DFT results

Calculations on cubic BaGeSi (space group P213) with DFT-r2SCAN yield a formation enthalpy of -0.5 eV atom⁻¹.
With DFT (LDA), we obtain for trigonal HfNbS4 (space group P-3m1) (uniaxial strain ∥ [1-100]: +0.8%) a D(E) averaged from about 0.4 eV below to about 0.4 eV above EF of 0.371 states/eV per atom.
With PET-MAD-S 1.6 (machine-learned potential), we obtain for orthorhombic Sr2ZnPAs (space group Cmc21) (under 4 GPa pressure) a V/N of 24 Å³ per atom.
With SOGGA, we obtain for rhombohedral Si (space group R-3m) (remark: doubtful) an average Fermi velocity of 14.80 10⁵ m/s.
With LAK, we obtain for rhombohedral HfPd4Sn3 (space group R-3m) a V/N of 20 Å³ per atom.
With DFT-PBEsol, we obtain for BaTaO3 (space group Pm-3m) a D(E) averaged from about 0.4 eV below to about 0.4 eV above EF of 0.235 states/eV per atom.
With HSE06+D3, we obtain for tetragonal CS2 (space group P42/mnm) a V/N of 31 Å³ per atom.
With DFT-HSE06, we obtain for MgZnHg2Te4 (space group I-42m) a V/N of 33 Å³ per atom.